DFT results

| Formula | Symmetry | System | Functional | Remark | Result |
|---|---|---|---|---|---|
| V_As close to the interface of Al2O3 and As-terminated In0.5Ga0.5As(001) | - | 1.1 Å into the In0.5Ga0.5As from interface 1, the upper As-terminated (001) face of In0.5Ga0.5As against Al2O3, at a site bonded to 1 Al + 1 Ga + 1 In | HSE06 | one site in one model; not converged with the cell's size; a charge may be bound only by the small cell; this method missed its lab check | effective correlation energy U (charge +1) 1.15 eV; effective correlation energy U (charge 0) 0.12 eV |
| amorphous In-Ga-Zn oxide (In:Ga:Zn = 1:2:1) | - | O atom (bonded to 2 In and 2 Ga at 1.94 to 2.11 Å), defect-free, quenched sample 8 | r²SCAN with semicore states | such values missed their lab check; a learned potential made the glass | quadrupole coupling C_Q of ¹⁷O -1.31 MHz |
| amorphous phase of In-Ga-Zn-O with 2:1:3 cation stoichiometry | - | Zn atom (bonded to 3 O; to 4 O without the defect; 2.60 Å from the defect) at interstitial H (charge +1; as a hydroxyl; nearest metals In at 2.5 Å, Zn at 2.6 Å, In at 2.6 Å, Zn at 2.7 Å and Zn at 2.8 Å) | LAK on r²SCAN geometries | such values missed their lab check; a learned potential made the glass | quadrupole coupling C_Q of ⁶⁷Zn 49.6 MHz |
| TaN(100) (cubic, clean, distorted) | - | Ga atom (in Cl2Ga; bonded to 2 Cl, and to Ta of the surface) of reacted GaCl3 (split into Cl2Ga (on Ta) and Cl (on Ta)), coverage 0.65 per nm² | PBEsol ΔSCF on r²SCAN+rVV10 geometries | its lab check passed, but had no case like this; the thin slab distorts; the surface is metastable, as it has a lower form; the slab is probably too thin, so it may be 0.4 eV off; its calibration, in a metal, may not carry over; other products may be lower | core-level Ga 2p3/2 binding energy (from the Fermi level, calibrated to one measured line) 1116.94 eV |
| MoP (molybdenum monophosphide) | P-6m2, #187 | vacancy-assisted indium migration, on Mo's site, paired with a vacancy of Mo, rich limits set by the pure elements or spontaneous vacancies, ignoring other compounds | PBEsol on r²SCAN geometries | the same calculation in r2SCAN missed its lab check; a structure wasn't relaxed in its final electronic state; a saddle isn't fully relaxed; diffusion in real samples may be far faster | activation energy of diffusion with equilibrium vacancies (Mo-rich) 6.15 eV; activation energy of diffusion with equilibrium vacancies (P-rich) 4.62 eV |
| amorphous In-Ga oxide (In:Ga = 1:2) | - | O atom (neighbours Ga at 1.87 Å (which has 5 O), Ga at 1.88 Å (4 O), In at 2.14 Å (6 O)), defect-free, quenched sample 2, 1 eV broadening, energy scale calibrated to ZnO's measured peak | r²SCAN with half a core hole | such values missed their lab check; a learned potential made the glass | onset of the O K-edge absorption (where the cross-section reaches 0.25 Mb) 532.69 eV; centroid of the O K-edge absorption (over 528 to 548 eV) 538.82 eV; peak energy of the O K-edge absorption (1st of 3 peaks) 534.5 eV; peak energy of the O K-edge absorption (2nd of 3 peaks) 537.7 eV; peak energy of the O K-edge absorption (3rd of 3 peaks) 542.8 eV |
| V_O near the m-HfO2(001)/a-SiO2 interface | - | 6.0 Å into the amorphous SiO2 from interface 1, total charge 0, reaction: Si-Si + NH3 → Si-NH2 + H-Si | HISS + transition-state theory with a kT/h prefactor | one path at one site in one model; not checked against measurements | log10 of the zero-point-corrected forward rate per second (at 125 °C) -11.9; log10 of the zero-point-corrected forward rate per second (at 400 °C) -1.6; log10 of the zero-point-corrected reverse rate per second (at 125 °C) -17.2; log10 of the zero-point-corrected reverse rate per second (at 400 °C) -4.7 |
| oxygen vacancy (V_O) close to the interface between amorphous SiO2 and amorphous InGaZnO4 | - | 1.5 Å into the amorphous SiO2 from interface 2 | TASK | one site in one model; one charge is only metastable; includes a wider rearrangement of the stack; an unsure charge correction; the same calculation in HSE06 missed its lab check | transition level above valence band of amorphous InGaZnO4 (+2/+1) 4.33 eV |
| amorphous Ga-Zn-O with Ga:Zn = 5:1 | - | Zn atom (neighbours O at 1.97, 1.98, 1.99, 2.20 and 2.33 Å; nearest metal Ga at 2.90 Å; 4.15 Å from the defect) at an O vacancy with one H 2.5 Å away (charge 0; as H on metal; the missing O was bonded to 2 Ga and 1 Zn; the metals nearest to the vacant site are Ga at 1.7 Å, Ga at 1.8 Å, Zn at 2.4 Å, Ga at 2.9 Å and Ga at 3.1 Å) | HSE06 on r²SCAN geometries | a learned potential made the glass; this form is never the stable one in HSE06 | net s spin on the atom (in its PAW sphere) 0.002 electrons; net p spin on the atom (in its PAW sphere) 0.002 electrons; net d spin on the atom (in its PAW sphere) 0.001 electrons |
| reaction RhF6* → RhF5* + F* on Si-terminated MnP-type RhSi(011) (axes b < a < c) precovered with 20.2 Rh per nm² | - | 1.58 nm² cell | harmonic transition-state theory on optB88-vdW//rev-vdW-DF2 | the same calculation in rev-vdW-DF2 missed its lab check on clean surfaces' barriers; may be too fast, as any rise to the separated fragments isn't counted | log10 of the reaction probability per collision from the gas (300 °C) 0.0 |
| bare bixbyite In2O3(111) | - | Cl atom (in Cl4Ta; bonded to Ta, and to In of the surface; Cl-Ta 2.55 Å, Cl-surface In 2.51 Å) of reacted TaCl5 (split into Cl4Ta (on In and O) and Cl (on In)), coverage 0.56 per nm² | r²SCAN on r²SCAN+rVV10 geometries | other products may be lower | Bader charge of Cl (ground state) -0.61 e; Bader charge of Cl (with the core hole, counting its charge) 0.04 e; adsorbate's gain of Bader electrons with the core hole (which overstates the charge transfer) 0.28 |
| a C dangling bond (backed by three Si) near the interface of SiO2 on the polar faces of 4H-SiC | - | 0.8 Å into the 4H-SiC from interface 2, the C face, (000-1), of 4H-SiC against SiO2, total charge +1, reaction: C-H → bare C + H on a nearby anion | r2SCAN | one path at one site in one model; the same calculation in HSE06 missed its lab check | energy of the transition state relative to the neutral passivated site alone and a hole at the valence edge of 4H-SiC 2.38 eV |
| Pd_Ni substitutional defect in the first atomic layer of the Ni-terminated δ-Ni2Si(100) surface | - | axes b < a < c | BEEF-vdW on rescaled rev-vdW-DF2 geometries | the same calculation in rev-vdW-DF2 missed its lab check on pure metals; the clean slab may be magnetic | substitution energy (Pd taken from solid Pd, Ni returned to ferromagnetic solid Ni) -0.42 eV |
| interstitial O near the Al2SiO5/GaN(0001) interface | - | 0.0 Å into the amorphous Al2SiO5 from interface 2, the N face, (000-1), of GaN against Al2SiO5, bonded to 1 Al + 3 Ga at charge +2, bonded to 1 Ga + 2 Si at charge -2 | r2SCAN | one site in one model; the same calculation in HSE06 missed its lab check | transition level above valence band of GaN (0/-2) 1.98 eV |
| wurtzite AlN | P63mc | Ga on Al's site next to a vacancy of Al, charge 0, spin 3/2, about Cs symmetry, nucleus: Al with 4 N at 1.87 to 1.89 Å, 1.88 Å from the atom with the most spin, mean of 2 alike | DD-PBE0 on HSE06 geometries | the isotropic part lacks core polarization | isotropic ²⁷Al hyperfine coupling a -7.32 MHz; axial ²⁷Al hyperfine coupling b (A∥ = a + 2b) 0.45 MHz |
| hydroxylated monoclinic HfO2(001), with 7.6 bridging OH per nm² | - | surface Hf atom (bonded to 6 O, and to Cl of the adsorbate; 1.1 Å below the adsorbate-free surface's top heavy atom) beside intact adsorbed BCl3, coverage 0.95 per nm² | PBEsol ΔSCF on r²SCAN+rVV10 geometries | its lab check passed, but had no case like this; less sure for a transition metal in a compound | core-level Hf 4f7/2 binding-energy shift (relative to the substrate's own line) 0.40 eV |
| amorphous In-Zn-O with In:Zn = 5:1 | - | O atom (bonded to 3 In and 1 Zn; 2.91 Å from the defect) at an O vacancy holding one H (charge -1; as H on metal; the missing O was bonded to 4 In; nearest metals In at 1.7 Å, In at 2.4 Å, In at 2.4 Å, In at 2.8 Å and Zn at 3.4 Å) | r2SCAN | such values missed their lab check; a learned potential made the glass; metals trap two of the electrons, and in HSE06 such forms are almost never as stable as charge +1 | quadrupole coupling C_Q of ¹⁷O -2.24 MHz; field-gradient asymmetry η 0.70 |
| amorphous phase of In-Ga-Zn-O with 5:1:3 cation stoichiometry | - | O atom (neighbours Zn at 1.93 Å (which has 4 O), Zn at 1.97 Å (4 O), Zn at 1.98 Å (4 O), In at 2.40 Å (5 O); 3.06 Å from the defect) at an O vacancy (charge 0; the missing O was bonded to 3 In and 1 Zn; nearest metals Zn at 1.7 Å, In at 2.0 Å, In at 2.2 Å, In at 2.8 Å and Zn at 3.0 Å) | r²SCAN ΔSCF | not checked against measurements; a learned potential made the glass; it may ionize in a larger cell | core-level O 1s binding-energy shift (relative to its element's mean in the defect-free film) -0.45 eV |
| As vacancy near the Al2O3/Ga-terminated GaAs(001) interface | - | 7.6 Å into the GaAs from interface 1, the upper cation-terminated (001) face of GaAs against Al2O3, at a site bonded to 4 Ga | TASK | one site in one model; one charge is only metastable; the same calculation in HSE06 missed its lab check | transition level above valence band of GaAs (+3/+2) -0.22 eV; transition level above valence band of GaAs (+3/+1) -0.43 eV; transition level above valence band of GaAs (+2/+1) -0.65 eV |
| defect complex of an oxygen vacancy and an added fluorine atom near the a-ZrO2/a-Al2O3 heterointerface | - | 0.1 Å into the amorphous Al2O3 from interface 1 | HSE06 | one site in one model | net spin moment (charge state -1) 0.00 μB; length of the F atom's shortest bond, to Al (charge state -1) 1.797 Å; intrinsic atomic orbital (IAO) charge of the F atom (charge state -1) -0.52 e |
| ordered Hf0.5Zr0.5O2 | Pc, #7 | Ag(Hf) center, net spin 0 μB at charge -1 and 1 μB at charge -2 | HSE06 | the host also self-traps holes; such values missed their lab check | emission width at 0 K (hole capture at charge -2) 0.51 eV |
| Ge dangling bond with two Ge and one O back bonds near the Ge(001)/HfO2 interface | - | 0.4 Å into the Ge from interface 2, the lower (001) face of Ge against HfO2, total charge -1, reaction: Ge-H + H in a bond of the channel → bare Ge + H2 | r2SCAN | one path at one site in one model; the bonds that change differ from those named; may include a change elsewhere in the stack; an end point may not be fully relaxed; the products have a lower arrangement; not checked against measurements | reverse barrier 1.28 eV |
| amorphous phase of In-Ga-Zn-O with 1:1:2 cation stoichiometry | - | O atom (bonded to 1 In, 1 Ga and 2 Zn; 2.68 Å from the defect) at an O vacancy (charge +2; the missing O was bonded to 1 In, 1 Ga and 1 Zn; nearest metals In at 2.2 Å, Ga at 2.3 Å, Zn at 2.4 Å, Zn at 3.2 Å and Zn at 3.3 Å) | r2SCAN | such values missed their lab check; a learned potential made the glass | quadrupole coupling C_Q of ¹⁷O -2.51 MHz; field-gradient asymmetry η 0.81 |
| AlH(CH3)Cl adsorbate on NiAl(100), Al-terminated | - | - | rev-vdW-DF2 | - | Al-H bond length within the adsorbate 1.78 Å |